{"formula": "SrAl12", "sg": "I4/mmm", "case": "(100)-oriented surface", "xc": "r2SCAN", "surface energy [J/m2]": 0.9}
{"formula": "Na3Os4O12", "sg": "Im-3", "case": "(111)-oriented surface", "xc": "r2SCAN+rVV10", "surface energy [J/m2]": 1.5}
{"formula": "Fe4AlSi3", "sg": "R3", "case": "(10-14)-oriented surface", "xc": "r2SCAN", "surface energy [J/m2]": 2.2}
{"formula": "LiNbO3-type MgTiO3", "case": "(10-14)-oriented surface, another cut", "xc": "r2SCAN", "remark": "may be polar", "surface energy [J/m2]": 2.6}
{"formula": "Cu3AlS4", "sg": "I-42m", "case": "(110)-oriented surface", "xc": "r2SCAN", "surface energy [J/m2]": 0.6}
{"formula": "Th2Ag", "sg": "I4/mcm", "case": "(110)-oriented surface", "xc": "r2SCAN+rVV10", "surface energy [J/m2]": 1.5}
{"formula": "Y2NiRh", "sg": "Amm2", "case": "(001)-oriented surface, no spin", "xc": "r2SCAN", "surface energy [J/m2]": 1.0}
{"formula": "TaSi", "sg": "Cmcm", "case": "(101)-oriented surface", "xc": "r2SCAN", "surface energy [J/m2]": 1.3}
{"formula": "VCr2B4", "sg": "Immm", "case": "(015)-oriented surface", "xc": "r2SCAN", "surface energy [J/m2]": 2.9}
{"formula": "Zr5Ge4", "sg": "P4_12_12", "case": "(210)-oriented surface", "xc": "r2SCAN", "surface energy [J/m2]": 1.8}
{"formula": "CsSbTe2", "sg": "R-3m", "case": "(11-26)-oriented surface", "xc": "r2SCAN+rVV10", "surface energy [J/m2]": 0.3}
{"formula": "CaPd6Bi", "sg": "P4/mmm", "case": "(113)-oriented surface", "xc": "r2SCAN", "surface energy [J/m2]": 1.2}
{"formula": "NdNi4Ga6", "sg": "P-6m2", "case": "(30-31) surface, no spin", "xc": "r2SCAN", "surface energy [J/m2]": 1.4}
{"formula": "beta1-PdZn", "case": "(110)-oriented surface", "xc": "r2SCAN", "surface energy [J/m2]": 1.5}
{"formula": "Hf2CuGa3", "sg": "Cm", "case": "(010) surface", "xc": "r2SCAN", "surface energy [J/m2]": 1.7}
{"formula": "La27WPt17", "sg": "P1", "case": "(010)-oriented surface", "xc": "r2SCAN", "surface energy [J/m2]": 0.8}
{"formula": "PSe", "sg": "P2_1/c", "case": "(10-2)-oriented surface", "xc": "r2SCAN+rVV10", "surface energy [J/m2]": 0.1}
{"formula": "ZrFe2Si2", "sg": "I4/mmm", "case": "(105) surface, no spin", "xc": "r2SCAN", "surface energy [J/m2]": 2.2}
{"formula": "TaB", "sg": "Cmcm", "case": "(150)-oriented surface", "xc": "r2SCAN+rVV10", "surface energy [J/m2]": 4.0}
{"formula": "ZrSn2", "sg": "Fddd", "case": "(131)-oriented surface", "xc": "r2SCAN", "surface energy [J/m2]": 1.1}
{"formula": "Ag2HgSnSe2S2", "sg": "C2", "case": "(001) surface", "xc": "r2SCAN+rVV10", "surface energy [J/m2]": 0.4}
{"formula": "MgZrIn", "sg": "Amm2", "case": "(100)-oriented surface", "xc": "r2SCAN", "surface energy [J/m2]": 1.4}
{"formula": "Ca2Al2O5", "sg": "Ima2", "case": "(110) surface", "xc": "r2SCAN+rVV10", "remark": "may be polar", "surface energy [J/m2]": 2.5}
{"formula": "Bi3NbO7", "sg": "C222_1", "case": "(010)-oriented surface", "xc": "r2SCAN", "surface energy [J/m2]": 0.5}
{"formula": "Zr5Sn2C3", "sg": "R-3m", "case": "(01-12) surface", "xc": "PBEsol", "surface energy [J/m2]": 1.8}
{"formula": "FeAsSe", "sg": "P21/c", "case": "(11-1) surface, no spin", "xc": "r2SCAN", "surface energy [J/m2]": 1.2}
{"formula": "RbCeTe2", "sg": "R-3m", "case": "(10-14)-oriented surface", "xc": "r2SCAN", "surface energy [J/m2]": 0.3}
{"formula": "Mn3Fe9Co", "sg": "P1", "case": "(03-1) surface", "xc": "r2SCAN", "surface energy [J/m2]": 2.5}
{"formula": "Mg2Ni3Si", "sg": "R-3m", "case": "(01-15)-oriented surface, no spin", "xc": "r2SCAN", "surface energy [J/m2]": 1.9}
{"formula": "PbW2O8", "sg": "P2/c", "case": "(11-3)-oriented surface", "xc": "r2SCAN", "surface energy [J/m2]": 0.6}
{"formula": "Mg7Tl5", "sg": "Cmmm", "case": "(312)-oriented surface", "xc": "r2SCAN", "surface energy [J/m2]": 0.4}
{"formula": "Cd3(PO4)2", "sg": "P2_1/c", "case": "(011)-oriented surface", "xc": "r2SCAN", "surface energy [J/m2]": 0.6}